First-principles data

compound & space group & method & ΔE (vs. P3221 phase) [meV/atom] \\
\hline
SiO2 & I41/amd & DFT-PBEsol & 125.1 \\